Computed values

Compound	Symmetry	Theory	Enthalpy of formation [eV/atom]
triclinic Sb₃AsI₁₂Br₈Cl₂₄	P1̄, triclinic	r2SCAN+D4	-0.47
rhombohedral Sn₄Sb₂Te	R3̄m, rhombohedral	r2SCAN+rVV10	-0.07
tetragonal CdMgO₂	I4̄2d, tetragonal	hybrid DFT (HSE06)	-1.84
Ba2CeYTi2N6	P-1	DFT (r2SCAN)	-1.60
rhombohedral NaTl₂SrB₃O₉	R3, rhombohedral	DFT (r2SCAN)	-2.08
cubic Ir₂Yb	Fd3̄m, cubic	DFT (r2SCAN)	-0.70
orthorhombic W₂HfN₄	Pnnm, orthorhombic	DFT (r2SCAN)	-1.10
Ba9Sb2Te6	R-3	r2SCAN+rVV10	-1.81